Q: What does HSE06 hybrid DFT give for Ti2BC (#38)?
A: The volume is 9.7 A^3/atom.

Q: What does Stillinger-Weber (force field) give for ordered Cd0.25Hg0.75Se0.5Te0.5 (#35)?
A: The volume is 30.8 A^3/atom.